Compound, Symmetry, Functional, Result
tetragonal Ga2GeTe, I-42d, r²SCAN+rVV10, frequency of the highest phonon mode 299 cm-1; frequency of the highest longitudinal optical (LO) mode at the Γ point 299 cm-1; mean vibrational frequency 153 cm-1; Debye temperature θ_D from the average phonon frequency 294 K; largest phonon band gap 0 cm-1; zero-point energy (ZPE) 28.5 meV atom⁻¹
InTa7O19, P-6c2, r²SCAN, frequency of the highest phonon mode 996 cm-1; mean vibrational frequency 372 cm-1; Debye temperature θ_D from the average phonon frequency 714 K; largest phonon band gap 53 cm-1; zero-point energy (ZPE) 69.2 meV atom⁻¹; isochoric specific heat capacity (298 K) 0.300 J/g·K
Zn2SiSe4, I-42m, r²SCAN, frequency of the highest phonon mode 444 cm-1; frequency of the highest longitudinal optical (LO) mode at the Γ point 440 cm-1; mean vibrational frequency 182 cm-1; Debye temperature θ_D from the average phonon frequency 348 K; largest phonon band gap 135 cm-1; zero-point energy (ZPE) 33.8 meV atom⁻¹
chalcopyrite MgSnAs2, I-42d, r²SCAN+rVV10, frequency of the highest phonon mode 309 cm-1; frequency of the highest longitudinal optical (LO) mode at the Γ point 309 cm-1; mean vibrational frequency 175 cm-1; Debye temperature θ_D from the average phonon frequency 336 K; largest phonon band gap 40 cm-1; zero-point energy (ZPE) 32.5 meV atom⁻¹
monoclinic SrSnVO5, C2/c, r²SCAN+U, frequency of the highest phonon mode 831 cm-1
NASICON-type KSn2(PO4)3, -, r²SCAN, frequency of the highest phonon mode 1232 cm-1; frequency of the highest longitudinal optical (LO) mode at the Γ point 1232 cm-1; mean vibrational frequency 483 cm-1; Debye temperature θ_D from the average phonon frequency 927 K; largest phonon band gap 353 cm-1; zero-point energy (ZPE) 89.9 meV atom⁻¹
KAl2(PO4)2F·4H2O, Pba2, r²SCAN+rVV10, frequency of the highest phonon mode 3452 cm-1; mean vibrational frequency 861 cm-1; Debye temperature θ_D from the average phonon frequency 1652 K; largest phonon band gap 1563 cm-1; zero-point energy (ZPE) 160.2 meV atom⁻¹; isochoric specific heat capacity (298 K) 0.920 J/g·K
Sr2MnWO6, P21/c, r²SCAN+U, frequency of the highest phonon mode 814 cm-1; mean vibrational frequency 308 cm-1; Debye temperature θ_D from the average phonon frequency 592 K; largest phonon band gap 95 cm-1; zero-point energy (ZPE) 57.4 meV atom⁻¹; isochoric specific heat capacity (298 K) 0.395 J/g·K